{"compound": "α-cristobalite SiO2(101) slab with a surface concentration of 4.9 F atoms per nm²", "system": "ligand transfer F* + TiBr4 → Br* + TiFBr3, which hands Br to a top Si atom (originally bonded to 3 O and 1 F), 1.63 nm² cell", "method": "transition-state theory on ωB97M-V//r2SCAN+rVV10", "remark": "r2SCAN+rVV10 missed its lab check on barriers", "log10 of the rate of crossing the barrier in s⁻¹ (from the gas at 1 Torr, per free site, 150 °C)": -11.8, "log10 of the rate of crossing the barrier in s⁻¹ (from the gas at 1 Torr, per free site, 250 °C)": -9.6, "log10 of the rate of crossing the barrier in s⁻¹ (from the gas at 1 Torr, per free site, 350 °C)": -8.0, "log10 of the rate constant of crossing the barrier in s⁻¹ (from the adsorbed state, 150 °C)": -3.8, "log10 of the rate constant of crossing the barrier in s⁻¹ (from the adsorbed state, 250 °C)": -0.8, "log10 of the rate constant of crossing the barrier in s⁻¹ (from the adsorbed state, 350 °C)": 1.2}
{"compound": "H/Si(110) (H-capped everywhere but the reacting site)", "system": "band of the Si-Cl stretch of Cl bonded to Si (one mode per cell) at the reacting site after the step SnCl4(g) → SnCl3* + Cl* (at two bonded surface atoms (bare Si and bare Si)), 1.3 nm² cell", "method": "DFT-PBEsol", "remark": "not checked against measurements; the product may have lower forms", "infrared intensity (per cell, field normal to the surface) [km/mol]": 5.2}
{"compound": "SiH2CH3 on Ni/Si-terminated NiSi(111) with 7.8 preadsorbed Ni atoms/nm²", "system": "1.16 nm² cell", "method": "r2SCAN+rVV10//rev-vdW-DF2", "remark": "the same calculation in rev-vdW-DF2 missed its lab check on clean surfaces; a bond is so stretched that an adsorbate may be little more than its pieces; an adsorbed state may be short-lived", "formation energy (against CH4(g), SiH4(g) and H2(g)) [eV]": -1.76, "change in adsorption energy from the clean surface (positive if weaker) [eV]": -0.96}
{"compound": "zircon-type hafnium silicate", "system": "Si_Hf defect, net spin 1 μB at charge -1 and 0 μB at charge -2", "method": "DFT-HSE06", "remark": "such energies were too low in their lab check", "vertical emission energy if radiative (electron capture at charge -1) [eV]": 0.35, "vertical photoionization energy (electron release from charge -2) [eV]": 3.49, "vertical emission energy if radiative (hole capture at charge -2) [eV]": 3.76, "vertical photoionization energy (hole release from charge -1) [eV]": 6.89}
{"compound": "the reaction Ta(CH3)(NH3)Cl2* → Ta(CH3)(NH2)Cl2* + H* on N-terminated ε-TaN(10-11)", "method": "optB88-vdW//rev-vdW-DF2", "remark": "the same calculation in rev-vdW-DF2 missed its lab check", "activation barrier from the adsorbed reactant [eV]": 0.94}
{"compound": "amorphous In-Ga oxide (In:Ga = 3:1)", "system": "Ga atom (bonded to 5 O at 1.88 to 2.04 Å), defect-free, quenched sample 6", "method": "DFT-r2SCAN", "remark": "such values missed their lab check; a learned potential made the glass", "quadrupole coupling C_Q of ⁷¹Ga [MHz]": 8.5, "field-gradient asymmetry η": 0.82}
{"compound": "SiHCl2 adsorbed on Co/Si-terminated CoSi(100) precovered with 0.6 iPr-dad per nm²", "system": "1.56 nm² cell, iPr-dad: 1,4-diisopropyl-1,4-diazabutadiene", "method": "r2SCAN+rVV10//rev-vdW-DF2", "remark": "the same calculation in rev-vdW-DF2 missed its lab check on clean surfaces; the slab's lower magnetic state isn't used", "formation energy (against HCl(g), SiH4(g) and H2(g)) [eV]": -3.59}
{"compound": "AlAs", "space_group": "F-43m", "system": "under a constant hydrostatic pressure of 4 GPa, in tension along [100], other stresses relaxed, stress and strain counted from the hydrostatic state", "method": "DFT-r2SCAN", "remark": "past the first instability in r2SCAN", "distance between the Al-As neighbours that the load stretches most (at 27.5% tensile strain) [Å]": 2.573, "distance between the Al-As neighbours that the load stretches most (at 30% tensile strain) [Å]": 2.592, "distance between the Al-As neighbours that the load stretches most (at 32.5% tensile strain) [Å]": 2.606, "distance between the Al-As neighbours that the load stretches most (at 35% tensile strain) [Å]": 2.617}
{"compound": "Ni on S's site in free-standing monolayer 1T-SnS2", "method": "rev-vdW-DF2", "remark": "the same atoms are lower as another defect; a lower bound, as the guest's own compounds aren't counted; not checked against measurements", "formation energy when neutral (Sn-rich, with Ni from fcc Ni) [eV]": 1.71, "formation energy when neutral (S-rich, with Ni from fcc Ni) [eV]": 2.26}
{"compound": "H/Ru(0001) (1 ML, fcc hollow)", "system": "N atom (bonded to 3 C and Al) of intact adsorbed AlH3(NMe3), coverage 0.99 per nm²", "method": "RPBE ΔSCF on r2SCAN+rVV10 geometries", "remark": "its lab check passed, but had no case like this; the hole is probably overscreened in this small cell", "core-level N 1s binding energy (from the Fermi level, calibrated to one measured line) [eV]": 401.27}
{"compound": "F_O defect in a-Ga-Zn-O (Ga/Zn = 1/2)", "system": "at an O site originally bonded to Ga at 1.77 Å, Zn at 1.90 Å, Zn at 1.96 Å, Fermi level at the conduction band minimum, against ½F2 and ½O2", "method": "HSE06 (relaxed in HSE06)", "remark": "a learned potential made the glass; not checked against measurements; one site in one model", "formation energy (charge +1) [eV]": -0.48}
{"compound": "2H-tungsten diselenide", "space_group": "#194", "system": "nearest-neighbor N_Se–Nb_W pair, 2H polytype, at the measured lattice, charge -1, Cs symmetry, local vibrational mode: the 3rd highest of 3", "method": "RPBE", "harmonic wavenumber [cm-1]": 543}
{"compound": "initially bare Ge(100), with buckled dimers (p(2×2)), after adsorbing 1.6 I per nm²", "system": "removal of one surface atom as GeI2(g), 1.28 nm² cell", "method": "rev-vdW-DF2//r2SCAN+rVV10", "remark": "not checked against measurements; an upper bound", "removal energy (at the easiest site found, with any ligands taken from the surface) [eV]": 3.25}
{"compound": "clean tantalum (110) surface", "system": "ordered monolayer of the phosphonic acid C12H11O3P (R-PO(OH)2 → RPO3H* + ½ H2, R = biphenyl-4-yl), 5.21 molecules per nm², 2 per cell", "method": "r2SCAN+rVV10 on rev-vdW-DF2 geometries", "remark": "not checked against measurements", "work function of the uncoated surface [eV]": 5.02}
{"compound": "rearranged form of bare monoclinic HfO2(001), then modified (O replaced by 2 Br: 0.9 per nm²)", "system": "recoil ejection of HfBr from the surface, kick along the outward normal to the group HfBr as a whole with ligands that it shared with its neighbours, which has 4 Hf-O and 1 Hf-Br bonds to the surface and whose Hf lies 1.93 Å below the highest atom, 1.06 nm² cell at 0 K, one trajectory after a recoil of 22.05 eV, the departing fragment being the kicked atoms with any ligands that hung on them, less any that have broken away", "method": "r2SCAN molecular dynamics", "magnetic moment within the departing fragment's atomic spheres (at 14.1 fs) [μB]": 0.00, "magnetic moment within the departing fragment's atomic spheres (at 27.67 fs) [μB]": 0.00, "magnetic moment within the departing fragment's atomic spheres (at 41.62 fs) [μB]": 0.00, "magnetic moment within the departing fragment's atomic spheres (at 58.37 fs) [μB]": 0.00, "magnetic moment within the departing fragment's atomic spheres (at 74.09 fs) [μB]": 0.00, "magnetic moment within the departing fragment's atomic spheres (at 94.82 fs) [μB]": 0.00}
{"compound": "clean GaAs(110)", "system": "reaction H2Se(g) → SeH* + H* (dissociative adsorption; SeH goes to the Ga atom and H to the As atom) at two bonded surface atoms (bare Ga and bare As), 1.35 nm² cell", "method": "r2SCAN+rVV10", "Bader charge of the reacting As atom at the transition state [e]": -0.61, "Bader charge of the reacting Ga atom at the transition state [e]": 0.79, "Bader charge of the reacting Se atom at the transition state [e]": -0.19, "Bader charge of the reacting H atom at the transition state [e]": 0.04}
{"compound": "O(2×1)/W(110) with threefold-hollow adsorption at θ_O = 0.5", "system": "surface W atom (bonded to 10 W, and to F of the adsorbate; 1.2 Å below the adsorbate-free surface's top heavy atom) beside reacted MoF6 (split into F5Mo (on O and W) and F (on W)), coverage 0.88 per nm²", "method": "r2SCAN+rVV10", "remark": "other products may be lower", "shortest bond length W-W [Å]": 2.58, "longest bond length W-W [Å]": 3.29, "bond length W-F (to the adsorbate) [Å]": 2.12}
{"compound": "diamond (carbon)", "system": "nearest-neighbor Mg_C–Si_C pair, charge +1, spin 1/2, about Cs symmetry, nucleus: C with 3 C at 1.47 to 1.62 Å and 1 Mg at 1.85 Å, with the most spin", "method": "DFT-HSE06", "remark": "probably depends on the cell's size", "principal ¹³C hyperfine value (smallest in size) [MHz]": 18.1, "principal ¹³C hyperfine value (middle in size) [MHz]": 18.7, "principal ¹³C hyperfine value (largest in size) [MHz]": 113, "core-polarization part of the isotropic ¹³C hyperfine coupling [MHz]": -36.9}
{"compound": "SiH3SiH2(ads) on Si-terminated t-MoSi2(112) (Cl precoverage = 4.8 nm⁻²)", "system": "1.24 nm² cell", "method": "optB88-vdW//rev-vdW-DF2", "remark": "the same calculation in rev-vdW-DF2 missed its lab check on clean surfaces; the surface itself rearranges; the layer rearranges into a higher form than its reference, and a lower one may exist", "formation energy (against SiH4(g) and H2(g)) [eV]": -0.45, "change in adsorption energy from the clean surface (positive if weaker) [eV]": 0.49}
{"compound": "F-43m GaSb host with silicon incorporated at 1.56% of the antimony lattice positions (2.7×10²⁰ cm⁻³)", "system": "periodic array of neutral dopants, at the undoped r2SCAN+rVV10 lattice", "method": "DFT-r2SCAN", "mean linear lattice strain if the cell were freed [%]": -0.152, "linear lattice strain per dopant density [Å³]": -5.54}
{"compound": "Zn2SiO4 in non-crystalline form", "system": "reaction Si-O + H2 → Si-H + H-O of one molecule with one Si-O bond, at one 1.6 Å bond picked for a low transition state, with the attacked Si bonded to 4 O, and the leaving O to 1 Si and 1 Zn at an angle of 109° to the bond", "method": "rev-vdW-DF2 on r2SCAN+rVV10 geometries", "remark": "barely checked against measurements; a learned potential made the glass; probably about 0.2 eV too low, to judge by coupled cluster on molecules; the search is unsure in glasses with a metal; reducing the cations instead may be far more favourable; the highest of 2 saddles; a higher saddle may lie on the way", "transition-state energy (relative to the free gas and the empty glass) [eV]": 1.07}
{"compound": "Cu substitution for Rh at the coincidence-lattice interface between RhAl(110) and O-terminated α-quartz SiO2(0001)", "system": "substituting for Rh 1.4 Å from the interface plane, one solute atom per 1.25 nm², matched at 10:6 surface cells, rotated by 0°, SiO2 strained by 0.9% and -1.1%", "method": "DFT-r2SCAN", "remark": "not checked against measurements; an idealized interface, with no sites tried inside the SiO2; the partner has distorted", "segregation energy from a substitutional site in bulk RhAl (negative if bound) [eV]": -1.38}
{"compound": "a-InGaZnO (In:Ga:Zn = 2:1:1)", "system": "H atom (neighbours In at 1.84 Å (which has 5 O), Ga at 1.89 Å (5 O); nearest O at 2.35 and 2.48 Å) at interstitial H (charge -1; as H on metal; nearest metals In at 1.8 Å, Ga at 1.9 Å, Ga at 2.7 Å, Ga at 3.2 Å and In at 3.2 Å)", "method": "LAK on r2SCAN geometries", "remark": "such values missed their lab check, which had only other elements; a learned potential made the glass; the structure isn't a minimum in HSE06; usually not the lowest form at this charge; includes a lasting rearrangement of the glass", "quadrupole coupling C_Q of ²H [MHz]": 0.061, "field-gradient asymmetry η": 0.23}
{"compound": "amorphous InGaZnO4 cooled from the melt at 3 K/ps", "system": "In atom (bonded to 5 O; 3.59 Å from the defect) at an O vacancy holding one H (charge -1; as H on metal; the missing O was bonded to 2 In and 1 Zn; nearest metals In at 1.8 Å, In at 1.9 Å, Zn at 2.2 Å, Ga at 3.3 Å and Zn at 3.5 Å)", "method": "LAK on r2SCAN geometries", "remark": "such values missed their lab check, which had only other elements; a learned potential made the glass; it may ionize in a larger cell; metals trap two of the electrons, and in HSE06 such forms are almost never as stable as charge +1", "quadrupole coupling C_Q of ¹¹⁵In [MHz]": -98}
{"compound": "aqueous-phase scission of the aluminum–nitrogen bond in AlCl2(H2O)-NH2 (a molecular model for AlN) by the OH⁻ ion", "system": "3 further explicit waters, etchant at 1 mol/L, hydrolysis", "method": "ωB97M-V/SMD//B3LYP-D4", "remark": "this method missed its lab check; the metal has fewer neighbors than in many solids, so may react far more easily than its film; the metal may hold too few waters; ωB97M-V's barriers on metals are below measured ones", "gas-phase electronic part of the Gibbs energy barrier at 25 °C [kJ/mol]": 39.1, "continuum solvation part of the Gibbs energy barrier at 25 °C [kJ/mol]": 0.6, "zero-point part of the Gibbs energy barrier at 25 °C [kJ/mol]": -8.5, "thermal enthalpy part of the Gibbs energy barrier at 25 °C [kJ/mol]": 1.0, "entropic (-TΔS) part of the Gibbs energy barrier at 25 °C [kJ/mol]": -2.6}
{"compound": "ditantalum nitride (Ta2N)", "space_group": "#162", "system": "Sb diffusion by exchange with a vacancy, on Ta's site, paired with a vacancy of Ta", "method": "PBEsol on r2SCAN geometries", "remark": "not checked against measurements; activation energies built on it missed their lab check", "migration barrier (within the (001) plane) [eV]": 4.24, "upper bound on the migration barrier (in all three dimensions) [eV]": 4.43, "top of the highest hop in which the guest moves (above the lowest guest-vacancy pair) [eV]": 4.11}
{"compound": "silver (Ag)", "space_group": "#225", "system": "W_Ag defect", "method": "RPBE on r2SCAN geometries", "magnetic moment of W [μB]": 2.19}
{"compound": "beta-silicon nitride", "system": "Rh_Si defect, charge -1, spin 1, about C1 symmetry, nucleus: Si with 4 N at 1.68 to 1.77 Å, 2.85 Å from the atom with the most spin", "method": "PBEsol on HSE06 geometries", "net spin on the atom (in its Voronoi cell) [electrons]": 0.007}
{"compound": "the transition state of the gas-phase protolysis TaH3Cp2 + HCOOH → TaH3(HCOO)Cp + CpH", "system": "singlet path", "method": "ωB97X-D3(BJ)", "Ta-C distance (breaking bond) [Å]": 2.63, "Ta-C Mayer bond order (breaking bond)": 0.75, "H-O distance (breaking bond) [Å]": 1.30, "H-O Mayer bond order (breaking bond)": 0.32, "Ta-O distance (forming bond) [Å]": 2.10, "Ta-O Mayer bond order (forming bond)": 0.54}
{"compound": "w-aluminum nitride", "system": "Cr_i defect, charge +3, 3 unpaired electrons, no free-carrier scattering, 1e20 defects/cm³, averaged over directions", "method": "r2SCAN + T-matrix and Boltzmann transport", "remark": "this method missed its lab check on dopants that give free carriers; the defect's scattering is probably a little low; leaves out scattering by the defect's spin or reorientation", "lattice thermal conductivity at 300 K (free paths limited by boundaries to 20 nm) [W/(m K)]": 24.6, "lattice thermal conductivity at 300 K (free paths limited by boundaries to 100 nm) [W/(m K)]": 47.3, "lattice thermal conductivity at 300 K (free paths limited by boundaries to 1000 nm) [W/(m K)]": 82.0}
{"compound": "H3O⁺-assisted cleavage of the Si–N bond of Si(NHSiH3)2F-NHSiH3 (a Si3N4 model cluster) by HF in water", "system": "3 further explicit waters, etchant at 1 mol/L, its parts already together, associative path", "method": "DLPNO-CCSD(T)/CBS//B3LYP-D4 plus ωB97M-V/SMD solvation", "remark": "this method missed its lab check", "Gibbs energy of the second intermediate relative to the separated reactants (adduct, 25 °C) [kJ/mol]": -28.6}
{"compound": "(001)-oriented polar orthorhombic Hf0.5Zr0.5O2 (space group Pca2_1) between short-circuited oxygen-terminated IrO2(100) electrodes", "system": "8 cation planes thick, ordered alloy, rutile IrO2 strained to fit the film, abrupt single-domain model, polarization counted from cubic fluorite, with 1/2 N added for each outermost cation at its top interface, polarized toward the top interface", "method": "TASK on r2SCAN+rVV10 geometries", "remark": "not checked against measurements; the reference film became distorted at an interface", "shift of the top interface's electron barrier from the stoichiometric interface's [eV]": 1.00}